Crystal  Symmetry  System  Theory  Remark  Result
IrNi5Zn6  Cmmm  (010) surface, 12.2 Å film  r²SCAN  -  work function φ 4.76 eV
SrPt<sub>3</sub>Si<sub>2</sub>  P6<sub>3</sub>/mmc, no. 194  gold-for-platinum substitution (AuPt) (7-fold site), substitution level 1/18  mBEEF  doubtful: it includes the strain energy of another functional's geometry  substitution energy 1.07 eV
Sr<sub>4</sub>Ag<sub>3</sub>AuBi<sub>4</sub>  P-43m, no. 215  -  SevenNet-l3i5 (machine-learned potential)  -  cell volume per atom 31.1 Å^3/atom
Ba2GaBi5  I4mm  Sn substituting for Bi (12-fold site), 1 in 20  TM  doubtful: it includes the strain energy of another functional's geometry  substitution energy -0.14 eV
GeS<sub>2</sub>  P4<sub>2</sub>/nmc, no. 137  rhodium-for-germanium substitution (RhGe), substitution level 1/8  rVV10  -  cell parameter a 3.521 Å; c lattice constant 10.84 Å; mean dopant–neighbour distance over the 4 closest atoms 2.259 Å; per-atom volume change ΔV/V<sub>0</sub> -1.428 %
ZrTa2C  Cmmm  (100) surface, 7.2 Å film  MGGAC  -  computed electronic band gap 0.00 eV
MgCd<sub>3</sub>B<sub>8</sub>  P6/mmm, no. 191  -  HSE  -  DOS near E<sub>F</sub> (about ±0.4 eV) 0.156 states/eV per atom
BaZnSe<sub>2</sub>  P4<sub>2</sub>/m, no. 84  -  GGA-PBEsol  -  ΔH<sub>f</sub> -1.27 eV/atom
Sn<sub>7</sub>Ge<sub>4</sub>Si  P3m1, no. 156  neutral vacancy on the germanium sublattice (VGe) (site 2 of 4), 36-atom cell, μ<sub>i</sub> = μ<sub>i</sub>(pure element)  HSE  doubtful: it includes the strain energy of another functional's geometry  E<sub>form</sub> 2.35 eV
Ta4FeZn  P4/mcc  neutral Fe vacancy, 24-atom cell  r²SCAN  -  DOS near E<sub>F</sub> (about ±0.4 eV) 0.982 states/eV per atom
DyCuSb2  P4/nmm  -  MS-B86bl  -  DOS near E<sub>F</sub> (about ±0.2 eV) 0.860 states/eV per atom; near-E<sub>F</sub> spin polarization -67.03 %; largest local magnetic moment (spin contribution) 4.516 μ_B
Rh<sub>8</sub>Co  I4/mmm, no. 139  -  r²SCAN+rVV10  not the ground state; doubtful: it includes the strain energy of another functional's geometry  ΔH<sub>f</sub> 0.04 eV/atom